Within PBE+D3(BJ), a sheet of Janus SnSSe in P3m1 (4 layers) is found to have an average distance from each atom to its closest neighbor of 2.642 Å, a geometric thickness (center to center of the outermost atoms) of 20.87 Å and a mean layer spacing of 5.931 Å.
A 2D slab of PdTa2Se6 in C2/m (2-layer slab) was studied in PBE+D3(BJ), where its average distance from each atom to its closest neighbor equals 2.532 Å, its geometric thickness (center to center of the outermost atoms) equals 10.01 Å and its mean layer spacing equals 6.095 Å.
Within DFT (r2SCAN), a (0 0 1) slab of Pd (5.9 Å thick layer) is found to have an average distance from each atom to its closest neighbor of 2.742 Å, a distance between the top and bottom atomic planes of the slab of 3.846 Å and a closest atom–atom distance of 2.742 Å.
Within DFT (PBE), a (0 0 1) slab of AgP2 in P21/c (10.9 Å thick layer) is found to have an average distance from each atom to its closest neighbor of 2.279 Å, a distance between the top and bottom atomic planes of the slab of 9.750 Å and a closest atom–atom distance of 2.103 Å.